{"formula": "ordered Sb₂Se₁.₅Te₁.₅", "sg": "P2/m, No. 10", "case": "nanosheet, 2-layer slab", "xc": "r²SCAN+rVV10", "nearest-neighbor distance averaged over all atoms [angstrom]": 2.867, "distance between the outermost atomic planes [angstrom]": 17.74, "mean interlayer spacing ⟨d⟩ [angstrom]": 10.17}
{"formula": "Al2SbAs", "sg": "P-4m2", "case": "neutral As vacancy, 32-atom cell", "xc": "LAK", "remark": "doubtful", "total magnetization of the cell [μ_B]": 1.001}
{"formula": "MoZr₂HfB₈", "sg": "Pmmm, No. 47", "xc": "DFT-PBEsol", "DOS near E_F (about ±0.4 eV) [states/eV per atom]": 0.246, "Voigt–Reuss–Hill shear modulus [GPa]": 228.5, "Young's modulus E in the Hill approximation [GPa]": 534.6, "ν_H": 0.170}
{"formula": "ordered Mg₂Ge₀.₅Sn₀.₅O₄", "sg": "P3m1, No. 156", "case": "lithium-for-magnesium substitution (Li(Mg)) (site 2 of 2), sublattice concentration 1/8", "xc": "MACE-MPA-0+D3(BJ) (machine-learned potential)", "energy of substitution [eV]": 3.26}